formula & space group & system & method & result \\
\hline
tetragonal In2CO & No. 123 & -2% (001) biaxial strain & MACE-MPA-0 (machine-learned potential) & E(ε) − E(0) 7.248 meV atom⁻¹; mean in-plane stress (negative in compression) -4.587 GPa \\
trigonal NbWS2Te2 & No. 156 & -3% strain applied along the [11-20] axis & PBE+D3(BJ) & DOS near E_F (about ±0.2 eV) 0.673 states/eV per atom; E(ε) − E(0) 8.773 meV atom⁻¹; longitudinal stress in uniaxial tension (+) or compression (−) -3.871 GPa \\
orthorhombic W2MoSi6 & No. 21 & - & DFT (PBE) & distance from W to its farthest first-shell neighbor 2.684 angstrom \\
Cd3SeTe2 & P-3m1 & - & DFT-LDA & DOS near E_F (about ±0.2 eV) 0.364 states/eV per atom \\